O vacancy near the interface of amorphous SiO2 on monolayer MoS2, interface 2, depth 6.5 Å into a-SiO2, 2 silicon neighbors by HISS (remark: one site in one model; a metastable level in HSE06; a nearby site is lower; a lower state of another sort isn't counted; includes a wider rearrangement of the stack; not converged with the cell's size; the same calculation in HSE06 missed its lab check) => (+2/+1) charge transition level above the VBM of monolayer MoS2 0.95 eV
SiH2Cl2* → SiH2Cl* + Cl* step on CsCl-type RuSi(110) with Ru/Si termination and 16.5 Ru atoms nm⁻² of precoverage, A = 0.97 nm² by harmonic transition-state theory on r²SCAN+rVV10//rev-vdW-DF2 (remark: the same calculation in rev-vdW-DF2 missed its lab check on clean surfaces' barriers; the surface itself rearranges; the program warned about an electronic state; a lower path, on which other bonds change too, may exist; the path may rise further; only an estimate, as no saddle converged) => log10 of the reactive sticking coefficient at 300 °C 0.0
amorphous In-Ga-Zn-O (In:Ga:Zn = 2:1:3), Zn atom (bonded to 4 O; 3.93 Å from the defect) at an O vacancy holding two H (charge 0; as two H on metals; the missing O was bonded to 1 Ga and 3 Zn; nearest metals Zn at 1.9 Å, Zn at 2.0 Å, Zn at 2.5 Å, Ga at 3.2 Å and Zn at 3.3 Å) by r²SCAN (remark: such values missed their lab check; a learned potential made the glass) => zinc-67 quadrupolar coupling C_Q 30.7 MHz, quadrupolar asymmetry parameter ηQ 0.31
corundum (alumina), Ge–Mg complex (Ge(Al)–Mg(Al)), charge 0, atom: O with 2 Al at 1.84 to 1.88 Å, 1 Ge at 1.92 Å and 1 Mg at 2.13 Å, 1.9 Å from the defect by r²SCAN ΔSCF (remark: such values missed their lab check) => change in oxygen 1s binding energy from its perfect-crystal value 0.01 eV, initial-state contribution to the O 1s core-level shift relative to the perfect crystal 0.22 eV, screening contribution to the O 1s binding-energy shift with respect to the pristine crystal -0.21 eV
GaAs(110), with one OH on each top Ga and one H on each top As, band of the Ga-O stretch of O bonded to Ga and Mo (mixed with the skeletal bend at Mo bonded to Cl and three O; one mode per cell) at the reacting site after the step O-H* + MoO2Cl2 → O-MoO2Cl* + HCl, 1.4 nm² cell by r²SCAN+rVV10 (remark: the product may have lower forms) => harmonic normal-mode frequency 363 cm-1, harmonic freq. (deuterated, H → D) 364 cm-1
missing O atom near the interface of amorphous Al2O3 with amorphous SiO2, 1.2 Å into the amorphous Al2O3 from interface 2, total charge +1, reaction: H in the O vacancy → the vacancy + H on a nearby anion by r²SCAN (remark: one path at one site in one model; may include a change elsewhere in the stack; not checked against measurements) => reaction energy (negative = exothermic) 1.43 eV
amorphous In-Ga-Zn-O (In:Ga:Zn = 2:1:2), Zn atom (neighbours O at 1.90, 1.95, 2.04 and 2.10 Å; nearest metal Zn at 3.03 Å), defect-free, melt-quenched sample 5 by r²SCAN (remark: not checked against measurements; a learned potential made the glass) => initial-state Zn 1s core-level shift (CLS) from the mean Zn binding energy in the defect-free film 0.18 eV
a-SiOC (9 at.% C, H-free, Si42C10O64 supercell), reaction Si-O + CH3OH → Si-OCH3 + H-O of one molecule with one Si-O bond, for one 1.67 Å Si–O bond chosen for its low-energy transition state, attacked Si coordinated by 4 O, leaving O by 2 Si, Si–O–Si angle 158° by PBE0-D3(BJ) on r²SCAN+rVV10 geometries (remark: the same calculation in r2SCAN+rVV10 missed its lab check on reaction energies; the glass is a bond-switching model) => energy of the product minus that of the free molecule plus the empty glass -1.35 eV
amorphous gallium zinc oxide with an atomic Ga:Zn ratio of 5:1, Ga atom (bonded to 4 O; to 5 O without the defect; 2.28 Å from the defect) at an O vacancy (charge 0; the missing O was bonded to 3 Ga; nearest metals Ga at 1.5 Å, Ga at 1.6 Å, Ga at 2.3 Å, Ga at 3.4 Å and Ga at 3.4 Å) by LAK on r²SCAN geometries (remark: such values missed their lab check; a learned potential made the glass) => nuclear quadrupole coupling constant C_Q of ⁷¹Ga -15.8 MHz
α-quartz silica, Mg–Sn complex (Mg(Si)–Sn(Si)), charge -1, spin 1/2, about C1 symmetry, nucleus: Sn with 4 O at 1.90 to 1.93 Å, part of the defect, 1.93 Å from the atom with the most spin by PBEsol on HSE06 geometries (remark: HSE06, which gave the structure, may spread the hole too far; the isotropic part lacks core polarization) => Fermi contact term of the ¹¹⁹Sn hyperfine interaction 411 MHz, ¹¹⁹Sn dipolar hyperfine coupling T (A∥ = a_iso + 2T) -10.7 MHz
reaction ZrCp2Cl2* + AlCl3* → ZrCp2Cl* + AlCl4* on Al-terminated D023-ZrAl3(110) by RPBE//rev-vdW-DF2 (remark: a lower minimum lies just before the saddle; only an estimate, as no saddle converged; further bonds break past the saddle) => ETS − EIS, with the reactants adsorbed separately as the initial state 0.76 eV
monoclinic hafnium oxide (P21/c), F–La complex (F(O)–La(Hf)), ground-state structure at each charge state q by r²SCAN (remark: its two charges lie on unlike sites or axes; one charge would lose its carrier to a band; not checked against measurements) => E(2−/0) - E_VBM 4.73 eV, pressure coefficient of the (0/-2) charge transition level with respect to the valence band edge 7 meV/GPa, pressure derivative of the (0/-2) level depth below the conduction-band minimum -2 meV/GPa
the aqueous conversion of [Ba(C4H5O6)(H2O)8]⁺ (tricapped trigonal prismatic, singlet, ligand bound by 1 carboxyl O, protonated at alcohol O ×2 and carboxyl O) to [Ba(C4H5O6)(H2O)6]⁺ (tricapped trigonal prismatic, singlet, ligand bound by 2 alcohol OH and 1 carboxyl O, protonated at carboxyl O and coordinated alcohol O ×2), balanced by liquid water; ligand, in any protonation state: L-tartrate by r²SCAN-D4/SMD//B3LYP-D4 with no outer waters (remark: not checked against measurements) => ΔG° at 25 °C 16.0 kJ/mol
amorphous In-Ga-Zn-O (In:Ga:Zn = 4:1:1), Ga atom (bonded to 5 O; 3.85 Å from the defect) at interstitial H (charge +1; as a hydroxyl; nearest metals In at 2.5 Å, In at 2.6 Å, In at 2.6 Å, In at 2.7 Å and Ga at 2.8 Å) by LAK on r²SCAN geometries (remark: such values missed their lab check; a learned potential made the glass; the sign means little, as η is near 1) => nuclear quadrupole coupling constant C_Q of ⁷¹Ga -11.9 MHz
polar orthorhombic (Pca21) Hf0.5Zr0.5O2 with Y on 6.25% of the cation sites and W on 3.12% of the cation sites, stress-free, one quasi-random Zr15Hf14Y2WO64 cell, single domain, axis 1 the long one and 3 along the polarization as counted from fluorite by PBEsol (remark: not checked against measurements) => piezoelectric strain coefficient d33 -2.3 pm/V, piezoelectric strain coefficient d31 -3.2 pm/V, piezoelectric strain coefficient d32 -2.4 pm/V, piezoelectric strain coefficient d15 -3.0 pm/V, piezoelectric strain coefficient d24 8.7 pm/V, d33,f piezo coefficient of a clamped thin film (c-axis direction) -4.10 pm/V
ordered In0.5Al0.5P (P-4m2), In-site Sn (Sn(In)) by r²SCAN => QTAIM charge of the Sn atom with the defect in the +1 charge state 1.08 e
TaB2 (P6/mmm), In on Ta's site by PBEsol on r²SCAN geometries (remark: not checked against measurements) => In impurity formation energy, referenced to bulk In and bulk Ta 5.54 eV
amorphous HfO2 film on amorphous Al2O3, O atom (bonded to 3 Al at 1.76 to 1.79 Å; 4.6 Å from the defect's centre; 3.4 Å into the amorphous Al2O3 from the interface) at an O vacancy (charge 0; 5.1 Å into the amorphous Al2O3 from the interface) in a stack by HSE06 (remark: one small model of the interface) => IAO atomic charge of oxygen in the electronic ground state -0.91 e
the reaction CH3C(C)CH* → CH3CCH* + C* on Al/Ru-terminated RuAl(110) by harmonic transition-state theory on optB88-vdW//rev-vdW-DF2 (remark: the same calculation in rev-vdW-DF2 missed its lab check on barriers) => log10 kf(200 °C) in s⁻¹ 4.1, log10 kf(300 °C) in s⁻¹ 5.7, log10 kf(400 °C) in s⁻¹ 6.8, 300 °C reverse rate constant per site at unit coverages, log10(k/s⁻¹) -0.1
gas-phase abstraction Ir(ethylcyclopentadienyl)(CO)2 + OH → Ir(cyclo[C(CH2CH2)CHCHCHCH])(CO)2 + H2O by ωB97X-D3(BJ) => ΔS_rxn at 298 K and 1 bar 13.3 J/(mol K), zero-point energy correction to the reaction enthalpy -6.2 kJ/mol
amorphous indium gallium oxide with an atomic In:Ga ratio of 2:1, In atom (bonded to 6 O; 3.08 Å from the defect) at an O vacancy with one H 4.4 Å away (charge +1; as H on metal; the missing O was bonded to 1 In and 2 Ga; the metals nearest to the vacant site are Ga at 2.1 Å, Ga at 2.5 Å, In at 2.7 Å, In at 3.1 Å and Ga at 3.2 Å) by r²SCAN (remark: not checked against measurements; a learned potential made the glass; without the cell's charged background, about 0.2 eV higher per unit of positive charge; with the core hole its sign may differ) => initial-state In 1s core-level shift (CLS) from the mean In binding energy in the defect-free film 0.18 eV, initial-state contribution to the In 1s binding energy shift, referenced to the same atom with no defect present 0.05 eV
amorphous Al2O3 film on amorphous In3GaZn2O8, Al atom (bonded to 5 O at 1.73 to 2.01 Å; 3.6 Å from the defect's centre; 2.1 Å into the amorphous Al2O3 from the interface) at an O vacancy with added S (charge +6; 1.1 Å into the amorphous In3GaZn2O8 from the interface) in a stack by HSE06 (remark: one small model of the interface; includes a wider rearrangement of the stack; an unsure alignment; atoms move off their sites; the passivant doesn't stay bonded at the defect) => IAO atomic charge of aluminum in the electronic ground state 1.35 e
reaction Al(Me-amd)Cl2* → Al(Me-amd)Cl* + Cl* on Al/Cu-terminated η2-CuAl(001) (axes b < c < a), Me-amd: N,N'-dimethylacetamidinate by optB88-vdW//rev-vdW-DF2 (remark: the same calculation in rev-vdW-DF2 missed its lab check) => energy barrier for the surface reaction from the adsorbed initial state 0.23 eV, transition-state energy relative to the gas-phase reactant -1.95 eV
diplatinum silicide (I4/mmm), self-supporting film (orientation (112), thickness 0.2 nm), conduction along [1-10] at 300 K, thickness of 1 atomic plane by PBEsol on rescaled r²SCAN geometries (remark: not checked against measurements) => Sharvin conductance per width GSh/W at a Fermi-level offset of -0.2 eV 5.11 G₀/nm, Sharvin conductance per width GSh/W at a Fermi-level offset of -0.1 eV 3.85 G₀/nm, Sharvin conductance per width GSh/W at a Fermi-level offset of +0.1 eV 3.11 G₀/nm, Sharvin conductance per width GSh/W at a Fermi-level offset of +0.2 eV 3.32 G₀/nm
(10-10)-oriented β-phase Si3N4, starting from a bare surface, with 9.1 adsorbed H per square nanometer, cell area 1.32 nm² by r²SCAN+rVV10 (remark: a rebuilt layer, which a real surface needn't reach) => vacuum-level shift ΔE_vac from the unmodified surface, with the slab-interior potential as reference -1.39 eV
vacant O site near the interface of orthorhombic-phase Hf0.5Zr0.5O2(100) on amorphous Al2O3, 5.9 Å from interface 1 on the o-Hf0.5Zr0.5O2 side, site with 1 Hf and 2 Zr neighbours by HSE06 (remark: one site in one model; the defect moves or rebonds away from this site) => net spin polarization N↑ − N↓ in charge state +2 0.00 Bohr magnetons, shortest distance between neighboring atoms across the vacancy, Hf-Zr, charge state +2 3.43 angstrom
monoclinic ZrO2 (P21/c), Al on Zr's site next to Ga on Zr's site, charge -1, spin 1/2, about C1 symmetry, nucleus: Zr with 7 O at 2.05 to 2.35 Å, 4.89 Å from the atom with the most spin by HSE06 (remark: this charge is never the stable one; the isotropic part is numerically unsure by about 3 MHz; the isotropic part lacks core polarization) => isotropic ⁹¹Zr HFCC -2.35 MHz
the gas-phase protolysis Rh(EtCp)(cod) + N2H4 → Rh(NH2NH)(cod) + EtCpH, EtCpH: 1-ethylcyclopentadiene, cod: 1,5-cyclooctadiene by transition-state theory with Eckart tunneling on ωB97M-V//ωB97X-D3(BJ) (remark: this method missed its lab check on rates) => log10 k_HPL at 100 °C (k in cm³/molecule/s) -34.2, log10 k_HPL at 200 °C (k in cm³/molecule/s) -30.1, log10 k_HPL at 300 °C (k in cm³/molecule/s) -27.4, log10 k_HPL at 400 °C (k in cm³/molecule/s) -25.4
zinc-blende ZnS (F-43m), Pb on Zn's site, with the pure elements as reservoirs by rev-vdW-DF2 with HSE06 band edges (remark: not checked against measurements) => formation energy with the Fermi level at midgap 2.20 eV, stable charge state q at midgap EF 0.00 e
hafnon (hafnium silicate), Hf-site Sb (Sb(Hf)), spin magnetic moments of 0 and 1 μB in charge states -3 and -4, respectively by HSE06 (remark: one charge is never the lowest (negative U); such values missed their lab check) => 0 K emission peak width (FWHM) for capture of a VBM hole by the -4 charge state 0.57 eV
titanium silicon carbide (P63/mmc), Mo(i) diffusion by PBEsol on r²SCAN geometries (remark: not checked against measurements) => migration barrier within the (001) plane 0.61 eV, dissolution energy of Mo at the rate-limiting saddle point (reference: bulk molybdenum) 2.88 eV
(001)-oriented anatase TiO2 after surface hydroxylation (4.7 × 10¹⁴ terminal OH groups/cm²), N atom (bonded to 2 C, and to Ti of the surface) of intact adsorbed imidazole, adsorbate coverage of 0.78 per nm² by r²SCAN ΔSCF on r²SCAN+rVV10 geometries (remark: not checked against measurements; the real surface's full reconstruction is left out) => core-level N 1s binding-energy shift (relative to N bonded to 2 C in gaseous imidazole) 0.67 eV, initial-state part of the N 1s shift (relative to N bonded to 2 C in gaseous imidazole) 2.32 eV, final-state (screening) part of the N 1s shift (relative to N bonded to 2 C in gaseous imidazole) -1.65 eV